First-principles data

Compound & Case & Method & Remark & Result \\
\hline
MeOH adsorbed on bare amorphous Al2O3 & coverage 0.90 per nm², intact & r2SCAN+rVV10 & one small patch, and a learned potential made the glass; at best metastable, as a reacted form is lower in r2SCAN+rVV10 & length of the shortest adsorbate-to-surface O-Al bond 1.93 angstrom; largest change in C–O bond distance upon adsorption 0.027 angstrom; largest change in O–H bond distance upon adsorption 0.010 angstrom; largest change in C–H bond distance upon adsorption -0.009 angstrom \\
CO2 on the bare aluminum (111) surface & molecular adsorbate, areal density 0.91 nm⁻² & rev-vdW-DF2 & at best metastable, as a reacted form is lower in r2SCAN+rVV10 & length of the shortest adsorbate-to-surface O-Al bond 1.86 angstrom \\